Computed values

| compound | symmetry | case | method | remark | result |
|---|---|---|---|---|---|
| trigonal Al2Ga2PAs3 | P3m1 | +2% [0001] uniaxial strain | SCAN | - | hole effective mass (harmonic mean over directions) 0.204 m_0; E_strained − E_unstrained 4.300 meV atom⁻¹; uniaxial normal stress (compression negative) 3.074 GPa |
| tetragonal InTlPt4Hf4Sb2 | I-4 | - | DFT (PBEsol) | - | hole effective mass (harmonic mean over directions) 0.411 m_0; median photon energy hν for optical transitions 3.122 eV |
| tetragonal CClN | I4mm | under an applied pressure of 1.5 GPa | MS2 | doubtful | hole effective mass (harmonic mean over directions) 1.462 m_0 |
| tetragonal Zr3Ca4O10 | I4/mmm | - | DFT (r2SCAN) | - | hole effective mass (harmonic mean over directions) 1.426 m_0 |
| orthorhombic CaBF5 | Pmn2_1 | - | DFT (r2SCAN) | doubtful | hole effective mass (harmonic mean over directions) 6.421 m_0 |
| rhombohedral ZnScInO4 | R3m | +2% biaxial (0001) strain at constant perpendicular cell length | WC | - | hole effective mass (harmonic mean over directions) 0.648 m_0; E_strained − E_unstrained 11.97 meV atom⁻¹; direction-averaged in-plane stress σip (positive for tension) 7.313 GPa |
| tetragonal Y2Ba2O5 | P4/mmm | - | TM | doubtful | hole effective mass (harmonic mean over directions) 1.283 m_0 |
| tetragonal HfCs2Br5I | I4mm | - | LAK | - | hole effective mass (harmonic mean over directions) 1.070 m_0 |
| triclinic AsSBr | P-1 | - | rVV10 | doubtful: the cells may differ in a second way, such as a distortion that only some of them made, so their differences needn't come from the stated change | hole effective mass (harmonic mean over directions) 1.005 m_0 |
| monoclinic C8H10 | P2_1/c | under an applied pressure of 4 GPa | rVV10 | doubtful | hole effective mass (harmonic mean over directions) 3.433 m_0 |
| cubic SnRb2Cl6 | Fm-3m | using the K2SnCl6 cell parameters | DFT (r2SCAN) | doubtful | hole effective mass (harmonic mean over directions) 1.457 m_0 |
| tetragonal AlKSe2 | I4/mcm | - | PBEsol+D3(BJ) | - | hole effective mass (harmonic mean over directions) 0.736 m_0 |
| La2YIn3S6 | C2/m | - | SCAN | - | hole effective mass (harmonic mean over directions) 0.366 m_0 |
| Ti2GeSiO8 | I-4 | - | MS2 | doubtful | hole effective mass (harmonic mean over directions) 1.640 m_0 |
| thiourea (CH4N2S) | Pnma | - | HSE06+D3 | doubtful | hole effective mass (harmonic mean over directions) 1.316 m_0 |
| monoclinic K3AsP2 | C2/c | - | WC | doubtful | hole effective mass (harmonic mean over directions) 2.304 m_0 |